Computed values

- alpha-GaN, point defect Cr(Ga), charge +1, spin 1, about C3v symmetry, nucleus: Ga with 4 N at 1.94 to 1.96 Å, 6.07 Å from the atom with the most spin, mean of 6 alike: r²SCAN on HSE06 geometries (remark: the isotropic part lacks core polarization; in a test radical the isotropic part was over 25% off the all-electron value) Fermi contact term for ⁶⁹Ga 1.01 MHz, b(⁶⁹Ga) (axial hf term, A∥ = a + 2b) 0.08 MHz